Computed values

single Cu adatom at an Ru-substituted close-packed step of Cu(100), with every second edge atom replaced by Ru; transition-state theory on PBEsol (remark: the same calculation in r2SCAN+rVV10 missed its lab check on barriers; the added element's arrangement is assumed); k_terrace per path for hopping (T = 25 °C) 57 s⁻¹; k_terrace per path for hopping (T = 100 °C) 8500 s⁻¹; k_terrace per path for hopping (T = 250 °C) 2.6e+06 s⁻¹; k_terrace per path for hopping (T = 400 °C) 6e+07 s⁻¹
dissociative electron ionisation of an isolated SiHBr2 molecule into SiHBr⁺, atomic bromine and 2 outgoing electrons; CCSD(T)//ωB97X-D3(BJ) (remark: not checked against measurements); 0 K thermochemical threshold energy 11.59 eV
Ga-Zn-O in the amorphous phase (Ga:Zn at. ratio 1:1), Zn atom (bonded to 4 O; 2.59 Å from the defect) at interstitial H (charge -1; as a hydroxyl; nearest metals Zn at 2.5 Å, Ga at 2.6 Å, Zn at 2.6 Å, Zn at 2.6 Å and Zn at 2.6 Å); HSE06 on r²SCAN geometries (remark: such values missed their lab check; a learned potential made the glass; it may ionize in a larger cell; metals trap two of the electrons, and in HSE06 such forms are almost never as stable as charge +1; includes a lasting rearrangement of the glass); ⁶⁷Zn NMR quadrupolar coupling parameter C_Q -26.0 MHz
aluminum nitride, Vac_N, charge +2, spin 1/2, about C3v symmetry, nucleus: Al with 4 N at 1.87 to 1.92 Å, 2.97 Å from the atom with the most spin, mean of 6 alike; hybrid DFT (HSE06) (remark: rough, as it's sensitive to the k-mesh; the isotropic part lacks core polarization); smallest-magnitude principal value of the ²⁷Al hyperfine tensor 6.66 MHz; intermediate-magnitude principal component of A(²⁷Al) 6.79 MHz; largest-magnitude principal value of the ²⁷Al hyperfine tensor 8.25 MHz
a-In–Ga–Zn–O with cation ratio In:Ga:Zn = 5:1:3, Ga atom (bonded to 4 O; 2.92 Å from the defect) at an O vacancy holding two H (charge +2; as one H on metal and a hydroxyl; the missing O was bonded to 3 In and 1 Ga; nearest metals Ga at 1.8 Å, In at 2.3 Å, In at 2.3 Å, In at 2.3 Å and In at 3.5 Å); HSE06 on r²SCAN geometries (remark: such values missed their lab check; a learned potential made the glass); ⁷¹Ga quadrupolar coupling constant C_Q 8.1 MHz
a-In–Ga–Zn–O with cation ratio In:Ga:Zn = 3:1:2, O atom (bonded to 2 In and 2 Zn; to 2 In and 1 Zn without the defect; 2.59 Å from the defect) at interstitial H (charge -1; as H on metal; nearest metals Zn at 1.7 Å, In at 1.9 Å, In at 2.8 Å, Zn at 3.0 Å and Zn at 3.2 Å); HSE06 on r²SCAN geometries (remark: such values missed their lab check; a learned potential made the glass; usually not the lowest form at this charge; includes a lasting rearrangement of the glass); C_Q(¹⁷O) 2.88 MHz
an isolated pair of neutral Os and Pb atoms, lowest electronic state found, relative to the separate atoms; scalar-relativistic LDA (remark: not checked against measurements); interaction energy at a separation of 1 Å 357.8 eV; interaction energy at a separation of 1.1 Å 227.5 eV
Zr (P63/mmc), Ta migration by the vacancy mechanism, on Zr's site, paired with a vacancy of Zr; PBEsol on r²SCAN geometries (remark: the same calculation in r2SCAN missed its lab check on differences between solutes); activation energy for diffusion including vacancy formation, thermal equilibrium vacancies 2.95 eV; Q at fixed vacancy concentration 0.77 eV
slab model of the monoclinic ZrO2 (-101) surface (P21/c, free-standing, 8 cation layers), 2 F in place of one O, substitution density 3 per 35 Å² on each surface; r²SCAN+rVV10 (remark: not checked against measurements); d_1,2 (cation layers numbered from the surface, mean of both surfaces) 2.175 Å; d_2,3 (cation layers numbered from the surface, mean of both surfaces) 2.026 Å; d_3,4 (cation layers numbered from the surface, mean of both surfaces) 1.965 Å; d_4,5 (cation layers numbered from the surface, mean of both surfaces) 1.964 Å
gas-phase silylation Ir(Me-amd)(CO)2 + SiH4 → Ir(SiH3)(CO)2 + HMe-amd, HMe-amd: N,N'-dimethylacetamidine, Me-amd: N,N'-dimethylacetamidinate; transition-state theory with Eckart tunneling on PW6B95-D3(BJ)//ωB97X-D3(BJ) (remark: not checked against measurements); log₁₀ of the second-order rate constant (cm³ molecule⁻¹ s⁻¹) in the infinite-pressure limit at 100 °C -22.8; log₁₀ of the second-order rate constant (cm³ molecule⁻¹ s⁻¹) in the infinite-pressure limit at 200 °C -20.8; log₁₀ of the second-order rate constant (cm³ molecule⁻¹ s⁻¹) in the infinite-pressure limit at 300 °C -19.5; log₁₀ of the second-order rate constant (cm³ molecule⁻¹ s⁻¹) in the infinite-pressure limit at 400 °C -18.5
N_O in amorphous In-Ga-Zn-O (In:Ga:Zn = 1:1:4), O site originally coordinated by three Zn at 1.87, 1.92 and 1.93 Å and one In at 2.24 Å; DFT (r2SCAN) (remark: a learned potential made the glass; not checked against measurements, and a related check on crystals missed; a single hole may be bound too weakly; one site in one model); (+/0) donor level below the conduction band 0.62 eV; (+/0) donor level above the valence band 0.54 eV
reaction Ir(acac)(CO)2* → Ir(CH3C(O)CHC(CH2)O)(CO)2* + H* on Al/Ir-terminated IrAl(110), acac: acetylacetonate; harmonic transition-state theory on optB88-vdW//rev-vdW-DF2 (remark: the same calculation in rev-vdW-DF2 missed its lab check on barriers); log10(k_1/s⁻¹), forward step, T = 200 °C 4.5; log10(k_1/s⁻¹), forward step, T = 300 °C 5.7; log10(k_1/s⁻¹), forward step, T = 400 °C 6.6; lg(k_rev/s⁻¹) at 300 °C, site-normalised, unit coverages 1.3; reactive sticking coefficient at 300 °C (log10) 0.0
dinickel silicide (Pnma), V_Ni-V_Si divacancy; DFT (r2SCAN) (remark: not checked against measurements); E_bind (isolated defects minus complex) for Si vacancy and Ni vacancy 0.07 eV
dimerized Si(100) (2×1) with a monolayer of Cl, one on each dimer atom, C atom (in CH3; bonded to 3 H, and to Si of the surface) of reacted AlMe3 (split into C2H6AlCl (with Cl from the slab, with no bond to the surface) and CH3 (on Si)), coverage 0.85 × 10¹⁴ cm⁻²; HSE06 ΔSCF on r²SCAN+rVV10 geometries (remark: its lab check passed, but had no case like this; other products may be lower); C 1s BE (vs. E_vac of the adsorbate-free surface, one-point calibration to experiment) 289.46 eV
native copper oxide modeled as Cu2O(100) with 5.6 bridging OH nm⁻², reaction RuCpEt(CO)2 → Ru(C5H5)Et(CO)* + CO (RuCpEt(CO)2 = dicarbonyl(cyclopentadienyl)(ethyl)ruthenium), 1.43 nm² supercell, gas pressure 10 Pa; transition-state theory on rev-vdW-DF2//r²SCAN+rVV10 (remark: this method missed its lab check on sticking probabilities; a lower path may exist; with estimated vibrations); log k (base 10, k in s⁻¹) for the surface reaction from the adsorbed state at 250 °C -4.7
isolated W adatom on Ta(110); r²SCAN+rVV10; nearest-neighbor Ta distance at the lowest-energy site 2.48 Å; h_ad at the global-minimum site (zero at the clean surface's outermost atom) 1.67 Å; Bader charge in the most favourable adsorption site -0.68 e; size of the adatom's Hirshfeld spin moment at its lowest-energy binding site 0.00 Bohr magnetons